Computed values

| Crystal | Symmetry | System | Theory | Substitution energy [eV] |
|---|---|---|---|---|
| BaThBr6 | Pmma | Y substituting for Th, 1 in 4 | r2SCAN+D3(BJ) | 2.21 |